r2SCAN+rVV10 predicts that La6SbAs3S2 (space group #12) has a S 3p contribution to N(E_F) in states per eV per S atom of 0.044. DFT-r2SCAN gives ScHfAu6 (space group #12) a Sc 3d contribution to N(E_F) in states per eV per Sc atom of 0.74, a Hf 5d contribution to N(E_F) in states per eV per Hf atom of 0.86 and an Au 5d contribution to N(E_F) in states per eV per Au atom of 0.081. DFT-r2SCAN gives V3Mo8 (space group C2/m) a V 3d contribution to N(E_F) in states per eV per V atom of 0.58 and a Mo 4d contribution to N(E_F) in states per eV per Mo atom of 0.37. r2SCAN+rVV10 predicts that BaAg8Te6 (space group #148) has an Ag 4d contribution to N(E_F) in states per eV per Ag atom of 0.17, a Ba 5d contribution to N(E_F) in states per eV per Ba atom of 0.25, a Te 5s contribution to N(E_F) in states per eV per Te atom of 0.013 and a Te 5p contribution to N(E_F) in states per eV per Te atom of 1.10. DFT-r2SCAN gives Ca3Cu4Ge4 (space group #71) a Ca 3d contribution to N(E_F) in states per eV per Ca atom of 0.36, a Cu 3d contribution to N(E_F) in states per eV per Cu atom of 0.18, a Ge 4s contribution to N(E_F) in states per eV per Ge atom of 0.022 and a Ge 4p contribution to N(E_F) in states per eV per Ge atom of 0.65. DFT-r2SCAN gives Sc4TaN5 (space group #71) a Sc 3d contribution to N(E_F) in states per eV per Sc atom of 0.17, a Ta 5d contribution to N(E_F) in states per eV per Ta atom of 0.67 and a N 2p contribution to N(E_F) in states per eV per N atom of 0.070. r2SCAN+rVV10 gives Y6GeBi2Te3 (space group C2/m) a Te 5p contribution to N(E_F) in states per eV per Te atom of 0.065. DFT-r2SCAN gives EuPd2Al3 (space group #191) a Eu 5d contribution to N(E_F) in states per eV per Eu atom of 0.51, a Eu 4f contribution to N(E_F) in states per eV per Eu atom of 2.21, a Pd 4d contribution to N(E_F) in states per eV per Pd atom of 0.16 and an Al 3p contribution to N(E_F) in states per eV per Al atom of 0.35. DFT-r2SCAN gives Ca2LaNi (space group Amm2) a Ca 3d contribution to N(E_F) in states per eV per Ca atom of 0.58, a La 5d contribution to N(E_F) in states per eV per La atom of 0.83, a La 4f contribution to N(E_F) in states per eV per La atom of 0.093 and a Ni 3d contribution to N(E_F) in states per eV per Ni atom of 0.22. DFT-r2SCAN predicts that Y2Cu4AlSi3 (space group #115) has an Y 4d contribution to N(E_F) in states per eV per Y atom of 0.47, a Cu 3d contribution to N(E_F) in states per eV per Cu atom of 0.098, an Al 3p contribution to N(E_F) in states per eV per Al atom of 0.23 and a Si 3p contribution to N(E_F) in states per eV per Si atom of 0.31. DFT-r2SCAN predicts that La2Co2Sn (space group #15) has a La 5d contribution to N(E_F) in states per eV per La atom of 0.52, a La 4f contribution to N(E_F) in states per eV per La atom of 0.067, a Co 3d contribution to N(E_F) in states per eV per Co atom of 0.72, a Sn 5s contribution to N(E_F) in states per eV per Sn atom of 0.024 and a Sn 5p contribution to N(E_F) in states per eV per Sn atom of 0.24. DFT-r2SCAN predicts that Bi12SbO20 (space group #197) has a Bi 6s contribution to N(E_F) in states per eV per Bi atom of 0.019, a Bi 6p contribution to N(E_F) in states per eV per Bi atom of 0.35, a Sb 5s contribution to N(E_F) in states per eV per Sb atom of 0.81, a Sb 5p contribution to N(E_F) in states per eV per Sb atom of 0.005 and an O 2p contribution to N(E_F) in states per eV per O atom of 0.091. DFT-r2SCAN predicts that WRh4Pt7 (space group #2) has a W 5d contribution to N(E_F) in states per eV per W atom of 0.71, a Rh 4d contribution to N(E_F) in states per eV per Rh atom of 1.69 and a Pt 5d contribution to N(E_F) in states per eV per Pt atom of 0.94. DFT-r2SCAN gives TbRu4P12 (space group Im-3) a Tb 5d contribution to N(E_F) in states per eV per Tb atom of 0.072, a Ru 4d contribution to N(E_F) in states per eV per Ru atom of 0.21 and a P 3p contribution to N(E_F) in states per eV per P atom of 0.23. DFT-r2SCAN predicts that RhIrZnGe (space group #216) has a Rh 4d contribution to N(E_F) in states per eV per Rh atom of 0.68, an Ir 5d contribution to N(E_F) in states per eV per Ir atom of 0.51, a Zn 3d contribution to N(E_F) in states per eV per Zn atom of 0.009, a Ge 4s contribution to N(E_F) in states per eV per Ge atom of 0.13 and a Ge 4p contribution to N(E_F) in states per eV per Ge atom of 0.21. DFT-r2SCAN predicts that Ca4Ga2Sn5 (space group #10) has a Ca 3d contribution to N(E_F) in states per eV per Ca atom of 0.28, a Ga 4s contribution to N(E_F) in states per eV per Ga atom of 0.055, a Ga 4p contribution to N(E_F) in states per eV per Ga atom of 0.39, a Sn 5s contribution to N(E_F) in states per eV per Sn atom of 0.067 and a Sn 5p contribution to N(E_F) in states per eV per Sn atom of 0.36. DFT-r2SCAN predicts that Zr3Pd4P3 (space group Pnma) has a Zr 4d contribution to N(E_F) in states per eV per Zr atom of 0.92, a Pd 4d contribution to N(E_F) in states per eV per Pd atom of 0.28 and a P 3p contribution to N(E_F) in states per eV per P atom of 0.14. DFT-r2SCAN predicts that V2RhPd (space group #123) has a V 3d contribution to N(E_F) in states per eV per V atom of 0.92, a Rh 4d contribution to N(E_F) in states per eV per Rh atom of 0.29 and a Pd 4d contribution to N(E_F) in states per eV per Pd atom of 0.14. DFT-r2SCAN predicts that Mo2CrGe (space group #131) has a Mo 4d contribution to N(E_F) in states per eV per Mo atom of 0.59, a Cr 3d contribution to N(E_F) in states per eV per Cr atom of 0.62, a Ge 4s contribution to N(E_F) in states per eV per Ge atom of 0.017 and a Ge 4p contribution to N(E_F) in states per eV per Ge atom of 0.14. DFT-r2SCAN predicts that Zn3GaAl (space group C2/m) has a Zn 3d contribution to N(E_F) in states per eV per Zn atom of 0.008, a Ga 4s contribution to N(E_F) in states per eV per Ga atom of 0.075, a Ga 4p contribution to N(E_F) in states per eV per Ga atom of 0.36 and an Al 3p contribution to N(E_F) in states per eV per Al atom of 0.25. DFT-r2SCAN predicts that Rh4IrPt3 (space group C2/m) has a Rh 4d contribution to N(E_F) in states per eV per Rh atom of 1.52, an Ir 5d contribution to N(E_F) in states per eV per Ir atom of 1.33 and a Pt 5d contribution to N(E_F) in states per eV per Pt atom of 1.04. DFT-r2SCAN gives V5Ni7 (space group C2/m) a V 3d contribution to N(E_F) in states per eV per V atom of 0.96 and a Ni 3d contribution to N(E_F) in states per eV per Ni atom of 0.55. DFT-r2SCAN gives Ag3Al4 (space group Imm2) an Ag 4d contribution to N(E_F) in states per eV per Ag atom of 0.069 and an Al 3p contribution to N(E_F) in states per eV per Al atom of 0.30. DFT-r2SCAN predicts that Co3Ge (space group #63) has a Co 3d contribution to N(E_F) in states per eV per Co atom of 0.61, a Ge 4s contribution to N(E_F) in states per eV per Ge atom of 0.042 and a Ge 4p contribution to N(E_F) in states per eV per Ge atom of 0.19.